Computed values

With DFT (LDA), we obtain for cubic RuV₁₅ [No. 221] a density of electronic states g(E) within roughly 0.4 eV on either side of the Fermi level of 1.473 states/eV per atom. Calculations on a neutral Sr vacancy (V_Sr) in hexagonal Ga₃RuSr₂ [No. 194] (cell size N_atoms = 36) with DFT-r2SCAN yield a density of electronic states g(E) within roughly 0.4 eV on either side of the Fermi level of 0.546 states/eV per atom. Calculations on Pd3AuCu4Sn4 [I4mm] with DFT (LDA) (remark: doubtful) yield a density of electronic states g(E) within roughly 0.4 eV on either side of the Fermi level of 0.415 states/eV per atom. With DFT-r2SCAN, we obtain for Mg substituting for In in Yb3InC [Pm-3m] (1 in 8) (remark: doubtful) a density of electronic states g(E) within roughly 0.4 eV on either side of the Fermi level of 5.280 states/eV per atom.